First-principles data

Within PBEsol on HSE06 geometries, a P-on-Al substitution (PAl) in 2H-AlN (charge -1, spin 1/2, about Cs symmetry, nucleus: Al with 4 N at 1.88 to 1.90 Å, 5.03 Å from the atom with the most spin, mean of 2 alike) (remark: this charge is never the stable one; the isotropic part lacks core polarization) is found to have an isotropic ²⁷Al hyperfine coupling a of 11.6 MHz and an axial ²⁷Al hyperfine coupling b (A∥ = a + 2b) of 0.68 MHz.
Interstitial Rh in RhAl (space group Pm-3m) was studied in r²SCAN (remark: this method missed its lab check on diffusion in compounds), where its migration barrier equals 0.43 eV and its activation energy of diffusion, formation plus migration (stoichiometric crystal at 300 °C) equals 7.86 eV.
Within TASK, a C vacancy near the interface of SiO2 on 4H-SiC(1-100) (5.6 Å past interface 1 into 4H-SiC, position bonded to 4 silicon atoms) (remark: one site in one model; not converged with the cell's size; an unsure charge correction; the same calculation in HSE06 missed its lab check) is found to have a transition level above valence band of 4H-SiC (0/-3) of 1.98 eV and a transition level above valence band of 4H-SiC (-3/-4) of 2.33 eV.
ZrO$_{2}$ in the tetragonal P42/nmc structure with Mg replacing 9.38% of the cations, charge-balanced by vacancies on 4.69% of the O sites (no applied stress, one SQS realization with cell contents Zr$_{29}$Mg$_{3}$O$_{61}$) was studied in r2SCAN+rVV10, where its mean Bader charge of Mg equals 1.77 e, its mean Bader charge of Zr equals 2.69 e and its mean Bader charge of O equals -1.37 e.
Within r²SCAN, an O atom (bonded to 2 Ga and 1 Zn; 2.50 Å from the defect) at interstitial H (charge -1; as a hydroxyl; nearest metals Zn at 2.4 Å, Zn at 2.4 Å, Zn at 2.4 Å, Ga at 2.9 Å and Zn at 2.9 Å) in amorphous Ga-Zn-O with Ga:Zn = 1:5 (remark: such values missed their lab check; a learned potential made the glass; metals trap two of the electrons, and in HSE06 such forms are almost never as stable as charge +1) is found to have a quadrupole coupling C_Q of ¹⁷O of 5.12 MHz and a field-gradient asymmetry η of 0.70.
the aqueous cleavage of the Sb-O bond of Sb(OH)2-OSb(OH)2 (a cluster model of the native oxide of a III-V compound of Sb) by HF with H3O⁺ (3 additional explicit water molecules, 1 M preassociated etchant, associative pathway) was studied in LC-ωPBE-D3(BJ)/SMD//B3LYP-D4 (remark: this method missed its lab check; the change with temperature is unreliable; rough, as its top isn't a saddle), where its log10 of the Eyring rate per bond in s⁻¹ (80 °C, 1 mol/L of preassociated etchant) equals 8.4.
the aqueous half-reaction [Cu(CH2N5)(H2O)5]⁺ + e⁻ ⇌ [Cu(CH2N5)(H2O)] + 4 H2O (ligand, in any protonation state: 5-aminotetrazolate) was studied in ωB97M-V/SMD//B3LYP-D4 with 12 explicit outer waters (remark: the method's mean absolute error on like measurements is 0.19 V; a structure keeps a stray imaginary mode), where its standard reduction potential vs SHE equals 0.23 V.
gaseous MoO(NH2) (name: amidooxomolybdenum) was studied in r2SCAN-D4//ωB97X-D3(BJ) (remark: the doublet is spin-contaminated, so the true gap may differ much), where its electronic energy of the doublet relative to the quartet equals 0.51 eV.